First-principles data

SevenNet-l3i5 (machine-learned potential) predicts that ScPd₅S [P4/mmm, No. 123] has a shear modulus (Hill average) of 40.41 GPa, a Young's modulus (Hill average) of 110.8 GPa, an elastic constant C11 of 190.7 GPa, an elastic constant C12 of 133.2 GPa, an elastic constant C13 of 112.3 GPa and an elastic constant C33 of 198.9 GPa. PET-OMat-S (machine-learned potential) gives BaFe₂SbAs [I4mm, No. 107] a shear modulus (Hill average) of 23.58 GPa, a Young's modulus (Hill average) of 61.54 GPa, an elastic constant C11 of 87.62 GPa, an elastic constant C12 of 23.71 GPa, an elastic constant C13 of 47.08 GPa and an elastic constant C33 of 62.52 GPa. DFT-PBEsol gives Ba3ZrSn2O9 [P-3m1] a shear modulus (Hill average) of 95.63 GPa, a Young's modulus (Hill average) of 238.3 GPa, an elastic constant C11 of 281.6 GPa, an elastic constant C12 of 91.60 GPa and an elastic constant C13 of 95.53 GPa. PET-OMat-S (machine-learned potential) predicts that FePt2Hg [P4/mmm] has a shear modulus (Hill average) of 38.92 GPa, a Young's modulus (Hill average) of 107.2 GPa, an elastic constant C11 of 217.4 GPa, an elastic constant C12 of 92.66 GPa, an elastic constant C13 of 126.2 GPa and an elastic constant C33 of 189.1 GPa. PET-MAD-S 1.6 (machine-learned potential) predicts that B6N2P2SbAs [P1] has a shear modulus (Hill average) of 116.8 GPa, a Young's modulus (Hill average) of 280.2 GPa, a Poisson's ratio (Hill average) of 0.200, a longitudinal speed of sound in a polycrystal of 8.710 km/s, a transverse speed of sound in a polycrystal of 5.335 km/s and an elastic Debye temperature of 768.9 K. MACE-MPA-0 (machine-learned potential) gives SrMgZn₂ [Amm2, No. 38] a shear modulus (Hill average) of 13.58 GPa, a Young's modulus (Hill average) of 35.16 GPa, a Poisson's ratio (Hill average) of 0.295, a longitudinal speed of sound in a polycrystal of 3.423 km/s, a transverse speed of sound in a polycrystal of 1.846 km/s and an elastic Debye temperature of 209.0 K. PET-MAD-S 1.6+D3(BJ) (machine-learned potential) predicts that InAlO₃ [R32, No. 155] has a shear modulus (Hill average) of 100.3 GPa, a Young's modulus (Hill average) of 259.8 GPa, an elastic constant C11 of 382.2 GPa, an elastic constant C12 of 175.7 GPa, an elastic constant C13 of 123.3 GPa and an elastic constant C33 of 314.9 GPa. DFT-PBEsol gives Hf₂S [P6₃/mmc, No. 194] a shear modulus (Hill average) of 81.60 GPa, a Young's modulus (Hill average) of 206.2 GPa, an elastic constant C11 of 217.9 GPa, an elastic constant C12 of 91.44 GPa, an elastic constant C13 of 102.3 GPa and an elastic constant C33 of 294.3 GPa. PET-OMat-S (machine-learned potential) gives W₂IrNi [P4/mmm, No. 123] a shear modulus (Hill average) of 128.3 GPa, a Young's modulus (Hill average) of 334.0 GPa, an elastic constant C11 of 362.9 GPa, an elastic constant C12 of 258.9 GPa, an elastic constant C13 of 212.9 GPa and an elastic constant C33 of 438.1 GPa. SevenNet-0 (machine-learned potential) gives Hf₂PtNi [Amm2, No. 38] a shear modulus (Hill average) of 25.11 GPa, a Young's modulus (Hill average) of 71.73 GPa, a Poisson's ratio (Hill average) of 0.428, a longitudinal speed of sound in a polycrystal of 3.732 km/s, a transverse speed of sound in a polycrystal of 1.321 km/s and an elastic Debye temperature of 171.8 K. SevenNet-0 (machine-learned potential) gives TiMo₂AlC₂ [P6₃/mmc, No. 194] a shear modulus (Hill average) of 66.80 GPa, a Young's modulus (Hill average) of 178.5 GPa, an elastic constant C11 of 299.3 GPa, an elastic constant C12 of 136.2 GPa, an elastic constant C13 of 135.8 GPa and an elastic constant C33 of 233.6 GPa. PET-OMat-S (machine-learned potential) gives Zr2VRh [P4/mmm] a shear modulus (Hill average) of 28.50 GPa, a Young's modulus (Hill average) of 78.93 GPa, an elastic constant C11 of 134.3 GPa, an elastic constant C12 of 90.50 GPa, an elastic constant C13 of 101.8 GPa and an elastic constant C33 of 197.1 GPa. DFT-PBEsol gives ZrNbMoP₃ [R3, No. 146] a shear modulus (Hill average) of 117.6 GPa, a Young's modulus (Hill average) of 291.9 GPa, an elastic constant C11 of 272.2 GPa, an elastic constant C12 of 105.5 GPa, an elastic constant C13 of 145.8 GPa and an elastic constant C33 of 398.3 GPa. MACE-MPA-0 (machine-learned potential) gives Y₂Cu₂Te [P6̄m2, No. 187] a shear modulus (Hill average) of 24.79 GPa, a Young's modulus (Hill average) of 65.70 GPa, an elastic constant C11 of 96.80 GPa, an elastic constant C12 of 49.55 GPa, an elastic constant C13 of 45.04 GPa and an elastic constant C33 of 91.80 GPa. PET-OMat-S (machine-learned potential) gives TaZr₃CN₃ [P4mm, No. 99] a shear modulus (Hill average) of 140.6 GPa, a Young's modulus (Hill average) of 355.0 GPa, an elastic constant C11 of 427.4 GPa, an elastic constant C12 of 212.9 GPa, an elastic constant C13 of 112.9 GPa and an elastic constant C33 of 508.6 GPa. DFT (r2SCAN) gives Mg₃HgTe₄ [P4̄3m, No. 215] a shear modulus (Hill average) of 13.67 GPa, a Young's modulus (Hill average) of 36.64 GPa, an elastic constant C11 of 49.20 GPa, an elastic constant C12 of 32.83 GPa and an elastic constant C44 of 19.26 GPa. SevenNet-l3i5 (machine-learned potential) gives MgZnGeSe2S2 [C2] a shear modulus (Hill average) of 17.76 GPa, a Young's modulus (Hill average) of 45.63 GPa, a highest zone-centre vibration of the computed cell of 337.2 cm⁻¹, an energy of mixing from MgZnGeS4 and MgZnGeSe4 in the I-4 structure of 6.827 meV/atom, a Poisson's ratio (Hill average) of 0.284 and a longitudinal speed of sound in a polycrystal of 3.950 km/s. DFT-PBEsol gives BaRh3Sn2 [P6/mmm] a shear modulus (Hill average) of 64.24 GPa, a Young's modulus (Hill average) of 163.2 GPa, an elastic constant C11 of 177.0 GPa, an elastic constant C12 of 52.17 GPa, an elastic constant C13 of 98.96 GPa and an elastic constant C33 of 258.3 GPa. Stillinger-Weber (force field) gives Hg₄S₂SeTe [I4̄, No. 82] a shear modulus (Hill average) of 19.71 GPa, a Young's modulus (Hill average) of 52.97 GPa, an elastic constant C11 of 76.16 GPa, an elastic constant C12 of 46.49 GPa, an elastic constant C13 of 46.77 GPa and an elastic constant C33 of 75.89 GPa. MACE-MPA-0 (machine-learned potential) gives Mg2TaPt3 [P4/mmm] a shear modulus (Hill average) of 71.49 GPa, a Young's modulus (Hill average) of 185.1 GPa, an elastic constant C11 of 247.6 GPa, an elastic constant C12 of 88.79 GPa, an elastic constant C13 of 118.0 GPa and an elastic constant C33 of 209.2 GPa. PET-OMat-S (machine-learned potential) predicts that Ag2CuSn [P4/mmm] has a shear modulus (Hill average) of 17.92 GPa, a Young's modulus (Hill average) of 50.03 GPa, an elastic constant C11 of 102.2 GPa, an elastic constant C12 of 89.58 GPa, an elastic constant C13 of 66.03 GPa and an elastic constant C33 of 88.98 GPa. MACE-MPA-0 (machine-learned potential) gives Hf₂Nb₂CN₂ [Imm2, No. 44] a shear modulus (Hill average) of 123.0 GPa, a Young's modulus (Hill average) of 317.1 GPa, a Poisson's ratio (Hill average) of 0.289, a longitudinal speed of sound in a polycrystal of 6.211 km/s, a transverse speed of sound in a polycrystal of 3.384 km/s and an elastic Debye temperature of 479.5 K. PET-OMat-S (machine-learned potential) gives KRbCrH₅ [Pmmm, No. 47] (remark: not the ground state) a shear modulus (Hill average) of 12.07 GPa, a Young's modulus (Hill average) of 29.82 GPa, a highest zone-centre vibration of the computed cell of 1501 cm⁻¹, an energy of mixing from Rb2CrH5 and K2CrH5 in the P4/mmm structure of 0.168 meV/atom, a Poisson's ratio (Hill average) of 0.236 and a longitudinal speed of sound in a polycrystal of 4.003 km/s. DFT (LDA) predicts that Cd₃ZnSe₂Te₂ [Amm2, No. 38] has a shear modulus (Hill average) of 17.77 GPa, a Young's modulus (Hill average) of 47.88 GPa, a Poisson's ratio (Hill average) of 0.347, a longitudinal speed of sound in a polycrystal of 3.601 km/s, a transverse speed of sound in a polycrystal of 1.741 km/s and an elastic Debye temperature of 189.9 K. DFT-PBEsol gives AgCa2Br5 [C2/c] a shear modulus (Hill average) of 8.64 GPa, a Young's modulus (Hill average) of 23.95 GPa, a Poisson's ratio (Hill average) of 0.385, a longitudinal speed of sound in a polycrystal of 3.178 km/s and a transverse speed of sound in a polycrystal of 1.373 km/s. DFT (LDA) gives InAl₂PAs₂ [I4̄m2, No. 119] a shear modulus (Hill average) of 37.59 GPa, a Young's modulus (Hill average) of 96.64 GPa, an elastic constant C11 of 134.2 GPa, an elastic constant C12 of 34.67 GPa and an elastic constant C13 of 58.20 GPa. rVV10 gives In₂Si₂Te₃S₃ [Cm, No. 8] a shear modulus (Hill average) of 14.95 GPa, a Young's modulus (Hill average) of 38.45 GPa, a highest zone-centre vibration of the computed cell of 503.8 cm⁻¹, an energy of mixing from InSiTe3 and InSiS3 in the P-31m structure of 14.57 meV/atom and a Poisson's ratio (Hill average) of 0.286. DFT-PBEsol gives Pb₂MgSnS₄ [P2/m, No. 10] a shear modulus (Hill average) of 31.83 GPa, a Young's modulus (Hill average) of 81.71 GPa, a Poisson's ratio (Hill average) of 0.284, a longitudinal speed of sound in a polycrystal of 4.141 km/s, a transverse speed of sound in a polycrystal of 2.275 km/s and an elastic Debye temperature of 264.9 K. DFT-PBEsol predicts that InAl₂NP₂ [Imm2, No. 44] has a shear modulus (Hill average) of 49.17 GPa, a Young's modulus (Hill average) of 126.8 GPa, a Poisson's ratio (Hill average) of 0.289, a Vickers hardness (empirical estimate) of 7.424 GPa and a longitudinal speed of sound in a polycrystal of 6.661 km/s. SevenNet-l3i5 (machine-learned potential) predicts that Gd₂Cu₂GeSn [P6̄m2, No. 187] has a shear modulus (Hill average) of 33.38 GPa, a Young's modulus (Hill average) of 87.27 GPa, an elastic constant C11 of 150.7 GPa, an elastic constant C12 of 75.31 GPa, an elastic constant C13 of 58.42 GPa and an elastic constant C33 of 68.63 GPa. rev-vdW-DF2 predicts that Ag₂BiSbSe₄ [P2/m, No. 10] has a shear modulus (Hill average) of 21.25 GPa, a Young's modulus (Hill average) of 56.94 GPa, a Poisson's ratio (Hill average) of 0.339, a longitudinal speed of sound in a polycrystal of 3.488 km/s, a transverse speed of sound in a polycrystal of 1.720 km/s and an elastic Debye temperature of 196.8 K. MACE-MPA-0+D3(BJ) (machine-learned potential) predicts that Al₂S₂BrI [Pmm2, No. 25] has a shear modulus (Hill average) of 20.08 GPa, a Young's modulus (Hill average) of 48.11 GPa and a Poisson's ratio (Hill average) of 0.198.